{"compound": "amorphous oxide of In and Ga in the atomic ratio 2:1", "system": "In atom (with a share of the trapped electrons; neighbours O at 2.07, 2.12 and 2.21 Å; nearest metal Ga at 2.58 Å; 1.93 Å from the defect) at an O vacancy holding one H (charge -1; as H on metal; the missing O was bonded to 2 In and 2 Ga; nearest metals In at 1.9 Å, Ga at 1.9 Å, Ga at 2.1 Å, In at 2.6 Å and Ga at 3.5 Å)", "method": "DFT (r2SCAN)", "remark": "a learned potential made the glass; metals trap two of the electrons, and in HSE06 such forms are almost never as stable as charge +1", "number of s electrons gained within the atom's sphere on introducing the defect": 0.17}
{"compound": "a Ge dangling bond (backed by two Ge and one Si) near the interface of SiO2 on relaxed Si0.25Ge0.75(001)", "system": "0.5 Å into the Si0.25Ge0.75 from interface 2, total charge 0, reaction: Ge• + HF → Ge-F + H", "method": "HISS", "remark": "one path at one site in one model; not checked against measurements", "ΔE = E_final − E_initial [eV]": 1.44}
{"compound": "amorphous In-Ga-Zn oxide (In:Ga:Zn = 1:1:2)", "system": "Ga atom (bonded to 4 O; 3.76 Å from the defect) at interstitial H (charge -1; as a hydroxyl; nearest metals Zn at 2.4 Å, Zn at 2.5 Å, Zn at 2.5 Å, Ga at 2.5 Å and Zn at 2.9 Å)", "method": "DFT (r2SCAN)", "remark": "such values missed their lab check; a learned potential made the glass; it may ionize in a larger cell; metals trap two of the electrons, and in HSE06 such forms are almost never as stable as charge +1", "⁷¹Ga NMR quadrupolar coupling parameter C_Q [MHz]": -10.2, "quadrupole asymmetry parameter η": 0.87}
{"compound": "gas-phase ion-pair formation e⁻ + As(NMe2)2 → As(NMe2)⁻ + NMe2⁺ (rearranged) + e⁻", "method": "ωB97M-V//ωB97X-D3(BJ)", "remark": "not checked against measurements", "thermodynamic energy threshold E_thr at 0 K [eV]": 7.25}
{"compound": "InAl7N8", "space_group": "Cm", "system": "Sr on Al's site, an ordered alloy, on the 2a site with 4 N neighbours at a mean 1.91 Å", "method": "DD-RSH-CAM", "remark": "a charge may not be stable; this method missed its lab check", "highest stable charge state [e]": 2, "minimum stable charge state [e]": -1}
{"compound": "(101)-oriented α-cristobalite SiO2 with a single-silanol surface concentration of 4.9 × 10¹⁴ cm⁻²", "system": "intact adsorbed Sc(MeCp)3, coverage 0.61 × 10¹⁴ cm⁻²", "method": "r²SCAN on r²SCAN+rVV10 geometries", "remark": "partly dissociated, with a bond stretched by over 18%", "adsorbate-induced VL shift vs. the surface before adsorption [eV]": -0.12}
{"compound": "bare (111)-oriented platinum surface", "system": "surface Pt atom (bonded to 9 Pt, and to 2 C of the adsorbate; 0.1 Å above the adsorbate-free surface's top heavy atom; one of 2 alike) beside intact adsorbed pyridine, coverage 0.94 × 10¹⁴ cm⁻²", "method": "r²SCAN on r²SCAN+rVV10 geometries", "initial-state Bader charge of Pt (no core hole) [e]": 0.04, "Bader charge of Pt with the core hole (hole charge included) [e]": 0.09}
{"compound": "4H-CSi", "system": "magnesium-for-silicon substitution adjacent to interstitial fluorine, 4H polytype, charge 0, spin 1/2, on the quasi-cubic site of Si, about Cs symmetry, nucleus: C with 3 Si at 1.81 to 1.83 Å and 1 Mg at 2.02 Å, 3.61 Å from the atom with the most spin, mean of 2 alike", "method": "r²SCAN on HSE06 geometries", "remark": "in a test radical the isotropic part was over 25% off the all-electron value", "isotropic ¹³C hyperfine coupling constant [MHz]": 5.29, "¹³C anisotropic hyperfine parameter b (A∥ = a + 2b) [MHz]": 4.57}
{"compound": "NH2/H-terminated Si(100)-(2×1) (one of each per dimer, all NH2 on the same side of the dimer row)", "system": "F atom (bonded to Si of the surface; one of 2 alike) of reacted SF6 (split into F4S (with no bond to the surface) and 2 × F (on Si)), coverage 0.85 × 10¹⁴ cm⁻²", "method": "HSE06 ΔSCF on r²SCAN+rVV10 geometries", "remark": "its lab check passed, but had no case like this; other products may be lower", "F 1s BE (vs. E_vac of the adsorbate-free surface, one-point calibration to experiment) [eV]": 689.83}
{"compound": "amorphous indium gallium zinc oxide with an atomic ratio of In:Ga:Zn = 3:2:1", "system": "In atom (bonded to 5 O; 3.07 Å from the defect) at interstitial H (charge -1; as a hydroxyl; nearest metals In at 2.4 Å, Zn at 2.4 Å, In at 2.5 Å, Ga at 2.6 Å and In at 3.1 Å)", "method": "HSE06 on r²SCAN geometries", "remark": "such values missed their lab check, which had only other elements; a learned potential made the glass; metals trap two of the electrons, and in HSE06 such forms are almost never as stable as charge +1", "C_Q (e²qQ/h) of ¹¹⁵In [MHz]": -123}
{"compound": "Al7BN8", "space_group": "Cm", "system": "Ca on B's site, an ordered alloy", "method": "DFT (r2SCAN)", "number of unpaired electrons (q = 0)": 1, "number of unpaired electrons (q = -1)": 0.0}
{"compound": "glassy GeSe", "system": "reaction Ge-Ge + H2S → Ge-SH + H-Ge of one molecule with one Ge-Ge bond, at one 2.5 Å bond picked for a low product and as typical, with the attacked Ge bonded to 3 Se and 1 Ge, and the leaving Ge to 4 Ge at angles of 82°, 107° and 112° to the bond", "method": "r²SCAN on r²SCAN+rVV10 geometries", "remark": "not checked against measurements; a learned potential made the glass", "energy of the molecular precursor state relative to the gas-phase molecule plus the empty glass [eV]": 1.30}
{"compound": "interstitial H in amorphous In-Si oxide (In:Si = 14:1)", "system": "charge -1, with H bonded to In at 1.74 Å, and 2.42 Å from the nearest O", "method": "DFT (r2SCAN)", "remark": "a learned potential made the glass; this method's wavenumbers just missed their lab check", "highest H vibrational frequency in the harmonic approximation [cm^-1]": 1685, "q_Bader(H) [e]": -0.38}
{"compound": "a single Mo adatom at an A step (with a square microfacet) of Re(0001)", "method": "transition-state theory on RPBE with r²SCAN+rVV10's prefactor", "remark": "the same calculation in r2SCAN+rVV10 missed its lab check on barriers; the prefactor is assumed, and may be tenfold off", "exchange-mediated step-descent rate per path, 25 °C [s⁻¹]": 1.8, "exchange-mediated step-descent rate per path, 100 °C [s⁻¹]": 510, "exchange-mediated step-descent rate per path, 250 °C [s⁻¹]": 330000, "exchange-mediated step-descent rate per path, 400 °C [s⁻¹]": 1.2e+07}
{"compound": "breaking of the Si–O bond (Si(OH)2-O in ring Si(OH)2O(SiH2O)3, cluster model of SiO2) by the H2F3⁻ anion in aqueous solution", "system": "1 M etchant, 3 more waters treated explicitly, associative channel", "method": "LC-ωPBE-D3(BJ)/SMD//B3LYP-D4", "remark": "this method missed its lab check; the change with temperature is unreliable", "log10(k_Eyring/s⁻¹) per bond at 80 °C with 1 mol/L etchant": 4.0}
{"compound": "Mg transport along the Σ9 (221) symmetric [1-10]-tilt grain boundary in face-centered cubic Rh", "method": "RPBE", "remark": "the same calculation in r2SCAN missed its lab check", "Arrhenius activation energy for diffusion along [1-10], including any point-defect formation term [eV]": 1.83, "Arrhenius activation energy for diffusion along [11-4], including any point-defect formation term [eV]": 2.33, "activation energy difference relative to bulk diffusion, along the easiest direction [eV]": -1.49, "difference between grain-boundary and bulk activation energies plus segregation energy (lowest-barrier direction) [eV]": -1.64}
{"compound": "amorphous indium gallium zinc oxide with an atomic ratio of In:Ga:Zn = 2:3:1", "system": "In atom (neighbours O at 2.07, 2.08, 2.09, 2.24, 2.25 and 2.41 Å; nearest metal Ga at 3.09 Å; 7.07 Å from the defect) at an O vacancy holding one H (charge 0; as H on metal; the missing O was bonded to 1 In and 2 Ga; nearest metals Ga at 1.7 Å, In at 2.2 Å, Ga at 2.4 Å, Ga at 3.4 Å and Ga at 3.8 Å)", "method": "DFT (r2SCAN)", "remark": "a learned potential made the glass; this form is never the stable one in HSE06", "s-like net spin within the atom's PAW radius [electrons]": 0.002, "atomic p spin population (PAW sphere) [electrons]": 0.003, "d-projected spin population within the atomic PAW sphere [electrons]": 0.002}
{"compound": "monoclinic HfO2", "space_group": "P2_1/c, no. 14", "system": "zirconium-for-hafnium substitution adjacent to interstitial nitrogen, charge 0, spin 1/2, about C1 symmetry, nucleus: O with 3 Hf at 2.15 to 2.24 Å and 1 Zr at 2.27 Å, 2.76 Å from the atom with the most spin", "method": "PBEsol on HSE06 geometries", "remark": "this charge is never the stable one", "¹⁷O hyperfine coupling (A_xx + A_yy + A_zz)/3 [MHz]": -13.5, "electron–nuclear dipolar coupling constant T for ¹⁷O (A∥ = A_iso + 2T) [MHz]": -5.69, "C_Q(¹⁷O) [MHz]": -0.69, "spin density integrated over the atom's Voronoi cell [electrons]": 0.037}
{"compound": "cubic RuSi", "space_group": "Pm-3m, no. 221", "system": "migration of the rhenium interstitial", "method": "PBEsol on r²SCAN geometries", "remark": "not checked against measurements", "3D migration barrier [eV]": 1.31, "solution energy at the highest saddle point, relative to bulk Re [eV]": 9.10, "relative energy of the true interstitial configuration, referenced to the most stable configuration with the atom on a host site [eV]": 0.87, "interstitial migration energy E_m along a path that never takes a substitutional site [eV]": 0.45}
{"compound": "hexagonal C2SiTi3", "space_group": "P6_3/mmc, no. 194", "system": "lithium diffusion via vacancies, occupying the Si lattice site, associated with a missing Si atom", "method": "RPBE on r²SCAN geometries", "remark": "not checked against measurements", "vacancy–solute binding energy, positive for attraction [eV]": -0.02}
{"compound": "gas-phase reaction MoI4 + HCl → MoClI3 + HI", "method": "r²SCAN-D4//ωB97X-D3(BJ)", "remark": "the same calculation in ωB97M-V missed its lab check on activation energies; part of the path wasn't followed, so the barrier may be higher", "ΔH‡ (298 K, triplet path, vs. separated reactants) [kJ/mol]": 39.3}
{"compound": "ZrCp(NMe2)3 adsorbed on GaN(0001), with NH2 on three in four of the top Ga atoms and NH3 on the rest", "system": "associative (non-dissociative) adsorption at 0.95 nm⁻²", "method": "ωB97M-V//r²SCAN+rVV10", "remark": "not checked against measurements; the slab has an unscreened polarization field", "binding energy to the surface (negative if bound) [eV]": -0.90}
{"compound": "grain-boundary Ru in fcc Cu (Σ17 symmetric tilt, (410) plane, [001] axis)", "system": "solute swapped for a Cu atom 2.2 Å from the plane of the boundary, one per 0.79 nm² of boundary area", "method": "DFT (r2SCAN)", "remark": "this method missed its lab check", "segregation energy ΔE_seg from a bulk Cu substitutional site (negative if bound) [eV]": -0.01}
{"compound": "a-InGaZnO4 obtained at a quenching rate of 3 K ps⁻¹", "system": "O atom (neighbours Ga at 2.00 Å (which has 5 O), Zn at 2.10 Å (4 O), In at 2.14 Å (5 O), In at 2.43 Å (6 O); 1.91 Å from the defect) at an O vacancy (charge +2; the missing O was bonded to 2 In and 2 Ga; nearest metals Ga at 2.0 Å, Ga at 2.3 Å, In at 2.5 Å, In at 2.5 Å and Ga at 3.0 Å), broadening = 1 eV, energy calibrated to expt. ZnO peak", "method": "r²SCAN with a full core hole", "remark": "such values missed their lab check; a learned potential made the glass", "photon energy at which the O K-edge absorption cross section first reaches 0.25 Mb [eV]": 531.61, "normalized first moment of the O K-edge XAS spectrum over 528–548 eV [eV]": 538.20, "O K-edge XANES peak energy (peak 1 of 2) [eV]": 534.1, "O K-edge NEXAFS peak energy (2nd peak out of 2) [eV]": 538.1}